PBE gives Mn2GaAl2Ge (space group P4mm) ((001)-plane biaxial strain: +0.8%) an out-of-plane strain ε_⊥ for the (001) orientation of -0.432 %.